{"formula": "trigonal F6GeHg3S2", "sg": "P-3m1", "xc": "r²SCAN+rVV10", "electron density-of-states effective mass [m₀]": 0.65, "NC (300 K) [cm^-3]": 1.3e+19, "energy separation to the next conduction band [eV]": 1.88, "hole eff. mass [m₀]": 3.0, "mh* (DOS) [m₀]": 8.1, "effective density of states in the valence band at 300 K [cm^-3]": 5.8e+20}
{"formula": "monoclinic Ag2LiS4U", "sg": "P2/m", "xc": "r²SCAN", "electron density-of-states effective mass [m₀]": 3.9, "NC (300 K) [cm^-3]": 1.9e+20, "energy separation to the next conduction band of the same spin [eV]": 0.04, "hole eff. mass [m₀]": 0.55, "mh* (DOS) [m₀]": 0.69, "effective density of states in the valence band at 300 K [cm^-3]": 1.4e+19}